Computed values

Calculations on an O atom (neighbours Ga at 1.88 Å (which has 4 O), Ga at 1.92 Å (5 O), In at 2.11 Å (4 O); 3.41 Å from the defect) at an O vacancy (charge 0; the missing O was bonded to 2 In and 2 Zn; nearest metals In at 1.8 Å, In at 2.2 Å, Zn at 2.5 Å and Zn at 2.6 Å) in amorphous InGaZnO4 with a low mass density of 5.24 g cm⁻³ with r2SCAN ΔSCF (remark: not checked against measurements; a learned potential made the glass) yield an O 1s chemical shift in binding energy, referenced to the average of all O sites in the defect-free film of -0.16 eV.
Calculations on a C atom (bonded to H, 2 C and Co; one of 2 alike) of intact adsorbed CoCp(CO)2 on bare (100) face of TiN (coverage = 0.86/nm2) with r2SCAN ΔSCF on r2SCAN+rVV10 geometries (remark: not checked against measurements; partly dissociated, with a bond stretched by over 18%) yield a core-level C 1s binding-energy shift (relative to C bonded to H, 2 C and Co in gaseous CoCp(CO)2, after adding the adsorbate-free surface's work function) of -3.76 eV, an initial-state part of the C 1s shift (relative to C bonded to H, 2 C and Co in gaseous CoCp(CO)2, after adding the adsorbate-free surface's work function) of -1.62 eV and a final-state (screening) part of the C 1s shift (relative to C bonded to H, 2 C and Co in gaseous CoCp(CO)2, after adding the adsorbate-free surface's work function) of -2.14 eV.
With binary-encounter-Bethe (BEB) theory on Hartree-Fock orbitals with an ωB97M-V threshold, we obtain for gaseous SiF(OMe)2 (name: fluorodimethoxosilicon) (remark: not checked against measurements) an electron-impact total ionization cross section (TICS) at 10 eV of 0.174 Å², an electron-impact total ionization cross section (TICS) at 12 eV of 0.373 Å², an electron-impact total ionization cross section (TICS) at 15 eV of 0.984 Å², an electron-impact total ionization cross section (TICS) at 20 eV of 2.79 Å², an electron-impact total ionization cross section (TICS) at 30 eV of 6.46 Å² and an electron-impact total ionization cross section (TICS) at 50 eV of 10.1 Å².
With RPBE-D3//r2SCAN+rVV10, we obtain for acetylacetone (enol) adsorbed on aminated monoclinic HfO2(001), with 3.8 bridging NH2 and 3.8 bridging OH per nm² (associative (non-dissociative) adsorption at 0.95 nm⁻²) (remark: not checked against measurements; the surface is metastable, as it has a lower form; at best metastable, as a reacted form is lower in r2SCAN+rVV10) an electronic adsorption energy ΔE_ads, exothermic negative of -0.56 eV.
Calculations on the reaction Ge2H6 → GeH3* + GeH3* (opening one of the surface's Si-O bonds) on dehydrated surface of amorphous SiO2 bearing strained, exposed Si centers and 1.4 free OH groups per square nanometer (1.45 nm² surface unit cell, gas-phase pressure of 10 Pa) with transition-state theory on r2SCAN+rVV10 (remark: this method missed its lab check on sticking probabilities; one patch of a glass that a learned potential made; the product can fall back, so it assumes a further step that takes 1 s; the slab has a lower form; with estimated vibrations) yield a log10 of the net turnover frequency in s⁻¹ at 150 °C, neglecting competing reactions of -11.0, a log10 of the net turnover frequency in s⁻¹ at 250 °C, neglecting competing reactions of -9.1, a log10 of the net turnover frequency in s⁻¹ at 350 °C, neglecting competing reactions of -9.1 and a log10 of the net turnover frequency in s⁻¹ at 450 °C, neglecting competing reactions of -9.6.
Calculations on breakdown of Rh(CH2CHCH2)(CO) already adsorbed on rhodium (211) into Rh(CH2CHCH2)* and CO* with rev-vdW-DF2 (remark: the saddle is mainly another motion than the bond's breaking) yield a TS Rh···C distance (bond cleavage) of 2.44 Å, a ν_imag of the transition state (magnitude, slab frozen) of 31 cm-1, a net atomic Bader charges summed over the adsorbate in the transition state of -0.31 e and a zero-point energy contribution to the forward activation barrier of -0.03 eV.
With scalar-relativistic CCSD(T), we obtain for an isolated pair of neutral K and La atoms (lowest electronic state found, classical scattering by the repulsive part of the potential, by centre-of-mass energy) (remark: not checked against measurements) a MTCS at 100 eV of 5.06 Å², a MTCS at 300 eV of 2.96 Å² and a MTCS at 1000 eV of 1.46 Å².
Calculations on BH3 adsorbed on Ir(111) already carrying 13.6 F adatoms per square nanometre (cell cross-section 1.03 nm^2) with rev-vdW-DF2 (remark: this method missed its lab check on clean surfaces; it binds differently on the clean surface) yield a shift in adsorption energy vs. the clean surface (positive if weaker) of 2.61 eV.
Calculations on the conversion of Ta(NH)F4* + H* to Ta(NH)F3* + HF* on the N termination of ε-TaN(10-11) with r2SCAN+rVV10//rev-vdW-DF2 (remark: the same calculation in rev-vdW-DF2 missed its lab check; only an estimate, as no saddle converged; a reactant or product has no intact minimum) yield an activation energy relative to the separately adsorbed reactants of 2.73 eV.
With r2SCAN on r2SCAN+rVV10 geometries, we obtain for a surface Mg atom (bonded to 5 O, and to N of the adsorbate; level with the adsorbate-free surface's top heavy atom) beside intact adsorbed aniline on bare (100) face of MgO (coverage = 0.71/nm2) a Mg Bader charge (ground state) of 1.68 e and a Bader charge on core-ionised Mg, counting the hole's positive charge of 2.27 e.
Calculations on the gas-phase ion-pair formation e⁻ + SnCl4(thf) → SnCl3(thf)⁺ + Cl⁻ + e⁻ (thf: tetrahydrofuran) with B2GP-PLYP-D3(BJ)//ωB97X-D3(BJ) (remark: not checked against measurements) yield a thermochemical threshold at 0 K of 6.59 eV.
With RPBE//rev-vdW-DF2, we obtain for dissociation of adsorbed Ru(CO) into Ru* and CO* on Ru(0001) an energy barrier for the surface reaction from the adsorbed initial state of 0.31 eV.
With ωB97X-D3(BJ), we obtain for gaseous SnO(OH)⁺ (singlet, rearranged, cation of: hydroxooxotin) a shortest Sn–O interatomic distance of 1.988 Å.
Calculations on the etch step HF(g) → F (on 1 Ti) + H (on 1 O) (HF splitting its H-F bond, starting over Ti and O) on pristine TiO2-terminated (001) facet of SrTiO3 in its tetragonal phase (1.21 nm^2 surface supercell) with r2SCAN+rVV10 (remark: not checked against measurements) yield a reaction energy from the separated reactants to the product of -2.02 eV.
With LDA, we obtain for polar orthorhombic (Pca21) Hf0.5Zr0.5O2 with Sc on 6.25% of the cation sites and compensating vacancies on 1.56% of the O sites ((001) film at -3% biaxial strain, one quasi-random Hf15Zr15Sc2O63 cell, uniform polarization reversal with the polar and spacer layers swapping roles) (remark: not checked against measurements) an energy barrier to polarisation reversal, ΔEb of 49.9 meV per formula unit, an energy of the polarization-reversed state with respect to the starting state, for a fixed dopant arrangement of 21.9 meV per formula unit and a half the switched polarization along c of 59.5 μC cm⁻².
Calculations on anti-site disordering in tetragonal zirconium trialuminide (I4/mmm) (D0_23 structure, long-range order parameter S = 0.00 (1 = ordered, 0 = random), static lattice, orientationally averaged) with PBEsol + Kubo-Greenwood (remark: not checked against measurements; the lattice partly rebuilt itself on relaxing; a cell changed shape, which a film might not allow) yield a residual (zero-temperature) resistivity of 130 micro-ohm cm.